When the gas-phase reaction [LaBr3]2 → 2 LaBr3 is calculated with CCSD(T)//PBE0-D3(BJ) (remark: not checked against measurements), the enthalpy of dissociation at 298 K is 207.3 kJ mol⁻¹. When the gas-phase reaction [Cd(OH)2]2 → 2 Cd(OH)2 is calculated with PBE0-D3(BJ) (remark: not checked against measurements; a structure keeps a stray imaginary mode), the enthalpy of dissociation at 298 K is 130.4 kJ mol⁻¹ and the molar reaction entropy Δ_rS_m at 298 K and 1 bar is 151 J/(mol K). When the gas-phase reaction [InBr]2 → 2 InBr is calculated with CCSD(T)//PBE0-D3(BJ), the enthalpy of dissociation at 298 K is 84.5 kJ mol⁻¹. We ran CCSD(T)//PBE0-D3(BJ) on the gas-phase reaction [MoOF4]2 → 2 MoOF4 (remark: not checked against measurements) and found that its enthalpy of dissociation at 298 K is 69.2 kJ mol⁻¹. We ran ωB97M-V//PBE0-D3(BJ) on the gas-phase reaction [AlH2(OMe)]2 → 2 AlH2(OMe) (remark: not checked against measurements) and found that its enthalpy of dissociation at 298 K is 243.3 kJ mol⁻¹, its Gibbs energy change on reaction at 298 K and 1 bar is 186 kJ mol⁻¹, its Gibbs energy change on reaction at 500 K and 1 bar is 145 kJ mol⁻¹ and its Gibbs energy change on reaction at 700 K and 1 bar is 106 kJ mol⁻¹. When the gas-phase reaction [Al(nPr)3]2 → 2 Al(nPr)3 is calculated with ωB97M-V//PBE0-D3(BJ), the enthalpy of dissociation at 298 K is 83.0 kJ mol⁻¹, the Gibbs energy change on reaction at 298 K and 1 bar is 26 kJ mol⁻¹, the Gibbs energy change on reaction at 500 K and 1 bar is -14 kJ mol⁻¹ and the Gibbs energy change on reaction at 700 K and 1 bar is -53 kJ mol⁻¹. When the gas-phase reaction Ru2O2F8 → 2 RuOF4 is calculated with CCSD(T)//PBE0-D3(BJ) (remark: not checked against measurements), the ΔH_diss(298 K) is 26.0 kJ mol⁻¹. When the gas-phase reaction [Cu(NEtMe)]2 → 2 Cu(NEtMe) is calculated with CCSD(T)//PBE0-D3(BJ) (remark: not checked against measurements), the enthalpy of dissociation at 298 K is 275.7 kJ mol⁻¹. We ran PBE0-D3(BJ) on the gas-phase reaction [Ta(OMe)5]2 → 2 Ta(OMe)5 (remark: not checked against measurements) and found that its enthalpy of dissociation at 298 K is 139.7 kJ mol⁻¹ and its molar reaction entropy Δ_rS_m at 298 K and 1 bar is 244 J/(mol K). We ran CCSD(T)//PBE0-D3(BJ) on the gas-phase reaction [Ge(OEt)2]2 → 2 Ge(OEt)2 (remark: not checked against measurements) and found that its enthalpy of dissociation at 298 K is 107.8 kJ mol⁻¹. When the gas-phase reaction [Zn(OH)2]2 → 2 Zn(OH)2 is calculated with ωB97M(2)//PBE0-D3(BJ) (remark: not checked against measurements), the enthalpy of dissociation at 298 K is 150.1 kJ mol⁻¹. We ran r2SCAN-D4//PBE0-D3(BJ) on the gas-phase reaction [Ti(NEtMe)4]2 → 2 Ti(NEtMe)4 (remark: not checked against measurements; the dimer is a loose pair) and found that its enthalpy of dissociation at 298 K is 30.8 kJ mol⁻¹. We ran r2SCAN-D4//PBE0-D3(BJ) on the gas-phase reaction [SbF3]2 → 2 SbF3 (remark: not checked against measurements; the dimer is a loose pair) and found that its enthalpy of dissociation at 298 K is 44.4 kJ mol⁻¹. When the gas-phase reaction [BMe2(NEt2)]2 → 2 BMe2(NEt2) is calculated with r2SCAN-D4//PBE0-D3(BJ) (remark: not checked against measurements), the enthalpy of dissociation at 298 K is 5.1 kJ mol⁻¹. We ran ωB97M(2)//PBE0-D3(BJ) on the gas-phase reaction Ta2(CH3O)10 → 2 Ta(CH3O)5 (remark: not checked against measurements) and found that its ΔH_diss(298 K) is 170.3 kJ mol⁻¹. We ran PBE0-D3(BJ) on the gas-phase reaction [ZrEt4]2 → 2 ZrEt4 (remark: not checked against measurements) and found that its enthalpy of dissociation at 298 K is 62.0 kJ mol⁻¹ and its molar reaction entropy Δ_rS_m at 298 K and 1 bar is 298 J/(mol K). We ran CCSD(T)//PBE0-D3(BJ) on the gas-phase reaction [BaF2]2 → 2 BaF2 (remark: not checked against measurements) and found that its enthalpy of dissociation at 298 K is 242.8 kJ mol⁻¹. When the gas-phase reaction [BiF3]2 → 2 BiF3 is calculated with ωB97M-V//PBE0-D3(BJ) (remark: not checked against measurements), the enthalpy of dissociation at 298 K is 80.8 kJ mol⁻¹, the Gibbs energy change on reaction at 298 K and 1 bar is 35 kJ mol⁻¹, the Gibbs energy change on reaction at 500 K and 1 bar is 1 kJ mol⁻¹ and the Gibbs energy change on reaction at 700 K and 1 bar is -32 kJ mol⁻¹. We ran ωB97M(2)//PBE0-D3(BJ) on the gas-phase reaction [ScCl3]2 → 2 ScCl3 (remark: not checked against measurements) and found that its enthalpy of dissociation at 298 K is 207.8 kJ mol⁻¹. We ran ωB97M-V//PBE0-D3(BJ) on the gas-phase reaction [BH2(NEtMe)]2 → 2 BH2(NEtMe) (remark: not checked against measurements) and found that its enthalpy of dissociation at 298 K is 83.3 kJ mol⁻¹, its Gibbs energy change on reaction at 298 K and 1 bar is 16 kJ mol⁻¹, its Gibbs energy change on reaction at 500 K and 1 bar is -29 kJ mol⁻¹ and its Gibbs energy change on reaction at 700 K and 1 bar is -74 kJ mol⁻¹. We ran ωB97M-V//PBE0-D3(BJ) on the gas-phase reaction [Ag(NEtMe)]2 → 2 Ag(NEtMe) (remark: not checked against measurements) and found that its enthalpy of dissociation at 298 K is 210.1 kJ mol⁻¹, its Gibbs energy change on reaction at 298 K and 1 bar is 150 kJ mol⁻¹, its Gibbs energy change on reaction at 500 K and 1 bar is 106 kJ mol⁻¹ and its Gibbs energy change on reaction at 700 K and 1 bar is 64 kJ mol⁻¹. When the gas-phase reaction [InH2(NEt2)]2 → 2 InH2(NEt2) is calculated with ωB97M-V//PBE0-D3(BJ) (remark: not checked against measurements), the enthalpy of dissociation at 298 K is 208.1 kJ mol⁻¹, the Gibbs energy change on reaction at 298 K and 1 bar is 140 kJ mol⁻¹, the Gibbs energy change on reaction at 500 K and 1 bar is 93 kJ mol⁻¹ and the Gibbs energy change on reaction at 700 K and 1 bar is 48 kJ mol⁻¹. We ran ωB97M(2)//PBE0-D3(BJ) on the gas-phase reaction [Lu(NEtMe)3]2 → 2 Lu(NEtMe)3 (remark: not checked against measurements) and found that its enthalpy of dissociation at 298 K is 264.0 kJ mol⁻¹. We ran r2SCAN-D4//PBE0-D3(BJ) on the gas-phase reaction W2Br10 → 2 WBr5 (remark: not checked against measurements; spin-orbit coupling is treated only roughly; a ground state's spin is unsure) and found that its ΔH_diss(298 K) is 49.4 kJ mol⁻¹. When the gas-phase reaction [BMe2(OtBu)]2 → 2 BMe2(OtBu) is calculated with CCSD(T)//PBE0-D3(BJ) (remark: not checked against measurements), the enthalpy of dissociation at 298 K is 26.5 kJ mol⁻¹. We ran PBE0-D3(BJ) on the gas-phase reaction [In(OH)]2 → 2 In(OH) (remark: not checked against measurements) and found that its enthalpy of dissociation at 298 K is 147.5 kJ mol⁻¹ and its molar reaction entropy Δ_rS_m at 298 K and 1 bar is 163 J/(mol K). We ran r2SCAN-D4//PBE0-D3(BJ) on the gas-phase reaction [GaEtCl2]2 → 2 GaEtCl2 and found that its enthalpy of dissociation at 298 K is 109.1 kJ mol⁻¹. We ran r2SCAN-D4//PBE0-D3(BJ) on the gas-phase reaction W2O2Cl8 → 2 WOCl4 (remark: not checked against measurements) and found that its ΔH_diss(298 K) is 33.5 kJ mol⁻¹. We ran r2SCAN+rVV10//PBE0-D3(BJ) on the gas-phase reaction Ru3(CO)12 → 3 Ru(CO)4 (remark: not checked against measurements) and found that its ΔH_diss(298 K) is 392.2 kJ mol⁻¹. When the gas-phase reaction [In(NEt2)]2 → 2 In(NEt2) is calculated with PBE0-D3(BJ) (remark: not checked against measurements), the enthalpy of dissociation at 298 K is 99.8 kJ mol⁻¹ and the molar reaction entropy Δ_rS_m at 298 K and 1 bar is 174 J/(mol K). We ran CCSD(T)//PBE0-D3(BJ) on the gas-phase reaction [MgH2]2 → 2 MgH2 (remark: not checked against measurements) and found that its enthalpy of dissociation at 298 K is 133.8 kJ mol⁻¹. We ran r2SCAN-D4//PBE0-D3(BJ) on the gas-phase reaction [Mg(OtBu)2]2 → 2 Mg(OtBu)2 (remark: not checked against measurements) and found that its enthalpy of dissociation at 298 K is 303.0 kJ mol⁻¹.